First-principles data

| formula | symmetry | system | functional | remark | Seebeck coefficient at 600 K (doping 1e+18 per cm³) [μV/K] | Seebeck coefficient at 600 K (doping 1e+19 per cm³) [μV/K] | Seebeck coefficient at 600 K (doping 1e+20 per cm³) [μV/K] | Seebeck coefficient at 600 K (doping 1e+21 per cm³) [μV/K] |
|---|---|---|---|---|---|---|---|---|
| PtSe2 | R-3m, no. 166 | mobile electrons | HSE06 with spin–orbit coupling | - | -656 | -468 | -275 | -108 |
| GaGeO3 | P-31m, no. 162 | holes | r2SCAN with spin–orbit coupling | - | 696 | 499 | 306 | 143 |
| RhSeF | P3m1 | holes | r2SCAN with spin–orbit coupling | The undoped crystal's own electrons and holes change the coefficient by 10 μV/K or more up to 10¹⁸ per cm³ at 900 K, and the second set's often at heavier doping and lower temperature too. Those values hang on the gap, and on giving electrons and holes the same relaxation time. r2SCAN usually makes a gap too narrow. HSE06 gives these bands a gap of 1.67 eV | 582 | 385 | 198 | 75 |
| In5AgS8 | F-43m, no. 216 | holes | HSE06 with spin–orbit coupling | - | 791 | 595 | 396 | 195 |